DFT results

According to GGA-PBEsol, Ba2Zn4AlGaIn2 [Amm2] has a formation energy from the elements of -0.29 eV per atom.